Calculated properties

We ran HSE on substitutional zirconium on the aluminum site complexed with a hydrogen interstitial defect in aluminum nitride (charge +1, spin 1/2, about Cs symmetry, nucleus: Al with 4 N at 1.88 to 1.90 Å, 4.06 Å from the atom with the most spin) (remark: this charge is never the stable one; the isotropic part lacks core polarization) and found that its smallest-magnitude principal component of A(²⁷Al) is 17.1 MHz, its intermediate-magnitude principal value of the ²⁷Al hyperfine tensor is 17.1 MHz and its largest-magnitude principal component of A(²⁷Al) is 23.7 MHz. We ran HSE on substitutional hafnium on the aluminum site complexed with substitutional nitrogen on the oxygen site in theta-alumina (charge -1, spin 1/2, on the Al site with 6 O at a mean 1.93 Å and the O site with 4 Al at a mean 1.93 Å, about Cs symmetry, nucleus: Al with 6 O at 1.80 to 1.97 Å, 3.06 Å from the atom with the most spin, mean of 2 alike) (remark: the isotropic part lacks core polarization) and found that its smallest-magnitude principal component of A(²⁷Al) is 59.9 MHz, its intermediate-magnitude principal value of the ²⁷Al hyperfine tensor is 60.2 MHz and its largest-magnitude principal component of A(²⁷Al) is 65.3 MHz.